DFT results

- unfunctionalized RuAl(110), ordered monolayer of the amine C4H11N (R-NH2 → RNH2*, R = butyl), 5.32 molecules per nm², 2 per cell: rev-vdW-DF2 (remark: this kind of calculation missed its lab check; r2SCAN+rVV10's magnetism here may be an artefact) monolayer thickness (from the uncoated surface's top atom to the molecules', not counting H) 7.2 Å
- shorted FeCAP made of (001)-oriented Pca21 Hf$_{0.5}$Zr$_{0.5}$O$_{2}$ and Mo(110) electrodes, 8 cation planes thick, ordered alloy, bcc Mo strained to fit the film, single domain, polarization counted from cubic fluorite, with Sn in place of all the outermost cations at its top interface, polarized toward the top interface, at the interface that the polarization points toward: r2SCAN+rVV10 (remark: not checked against measurements; an interface reacted) distance from the film's outermost cations to the electrode's first plane 2.78 Å, buckling of the electrode's first plane 0.36 Å, Bader charge of the nearer half of the electrode 5.81 e/nm², mean Bader charge of the film's outermost O -1.16 e, greatest height of the film's O beyond its outermost cations 1.56 Å
- zinc-blende Si$_{0.5}$Ge$_{0.5}$, P dopant on a Ge site adjacent to a P dopant on a Si site (P$_{\mathrm{Ge}}$–P$_{\mathrm{Si}}$), an ordered alloy, charge +1, spin 1/2, about C3v symmetry, nucleus: Ge with 4 Si at 2.40 Å, 5.98 Å from the atom with the most spin, mean of 3 alike: hybrid DFT (HSE06) (remark: the isotropic part lacks core polarization) principal ⁷³Ge hyperfine value (smallest in size) -7.38 MHz, principal ⁷³Ge hyperfine value (middle in size) -7.54 MHz, principal ⁷³Ge hyperfine value (largest in size) -8.98 MHz
- alpha-Al2O3 (R-3c), La on Al's site next to Y on Al's site, charge +1, spin 1/2, about C1 symmetry, nucleus: O with 4 Al at 1.86 to 1.98 Å, 2.61 Å from the atom with the most spin: r2SCAN on HSE06 geometries (remark: in a test radical the isotropic part was over 25% off the all-electron value) isotropic ¹⁷O hyperfine coupling a -3.73 MHz, axial ¹⁷O hyperfine coupling b (A∥ = a + 2b) -4.62 MHz
- amorphous indium gallium zinc oxide with an atomic ratio of In:Ga:Zn = 1:3:6, O atom (bonded to 1 In and 2 Ga at 1.83 to 2.10 Å), defect-free, quenched sample 5: DFT (r2SCAN) (remark: such values missed their lab check; a learned potential made the glass) quadrupole coupling C_Q of ¹⁷O 5.11 MHz, field-gradient asymmetry η 0.54
- subsurface F_i at the Al-terminated γ-TiAl(110) surface, indices of the four-atom cell, the most weakly bound atom of an adsorbed layer of 4.4 F atoms/nm² (3 per cell), with the others left on the surface, most stable site 2.15 to 5 Å deep: rev-vdW-DF2 height of F above the clean surface's top atoms -2.77 Å, distance from F to the nearest Al 1.87 Å, distance from F to the nearest Ti 2.14 Å, distance from F to the nearest other F of the layer 5.09 Å, Bader charge of F -0.99 e
- magnesium and zirconium co-doped Al$_{0.75}$Sc$_{0.25}$N, hexagonal BN-like polymorph with planarity enforced, 8.33% and 8.33% of cation sites respectively, stress-free, one quasi-random Al28Sc12Zr4Mg4N48 cell: HSE06 on r2SCAN+rVV10 geometries (remark: not checked against measurements) highest filled level relative to the wurtzite phase's (aligned at the anions) 0.79 eV, lowest empty level relative to the wurtzite phase's (aligned at the anions) -0.17 eV
- an N vacancy with added F near the interface of Si3N4 on the polar faces of GaN, 1.4 Å into the GaN from interface 1, the Ga face, (0001), of GaN against Si3N4: hybrid DFT (HSE06) (remark: one site in one model) net spin moment (charge state +1) 1 μB, length of the F atom's shortest bond, to Ga (charge state +1) 1.978 Å, intrinsic atomic orbital (IAO) charge of the F atom (charge state +1) -0.42 e, largest Hirshfeld spin of one atom, on Ga (charge state +1) 0.34 μB